DFT results

Crystal	Case	Functional	Remark	Initial-state part of the C 1s shift (relative to C bonded to 3 H and Si in gaseous Te(SiMe3)2) [eV]
α-cristobalite SiO2(101) with 4.9 single silanols per nm²	C atom (in C3H9ClSbSiTe; bonded to 3 H and Si; one of 3 alike) of the adsorbed product of the step O-SbCl2* + Te(SiMe3)2 → O-SbCl(Te(SiMe3))* + SiMe3Cl (earlier: SbCl3 binds at O-H and loses Cl as HCl), coverage 0.61 per nm²	r2SCAN ΔSCF on r2SCAN+rVV10 geometries	not checked against measurements; the product may have lower forms	0.18